Computed values

r2SCAN+rVV10 predicts that the reaction butanal → C4H8O(CH3)* (in which the surface's Si-C bond parts, with what it took from the surface in brackets) on methylated a-SiO₂ (SiOCH model) with 2.8 Si-CH₃ and 1.4 OH per nm² (A = 1.45 nm² per cell) (remark: one patch of a glass that a learned potential made; the slab may have a lower form) has a dTS(O–Si) of the bond formed in the reaction of 1.82 Å, a C-C separation at the saddle point (bond formed in the reaction) of 2.00 Å, a Si–C separation at the saddle point for the bond that breaks of 2.08 Å and a lower limit on the imaginary-mode wavenumber at the TS of 513 1/cm.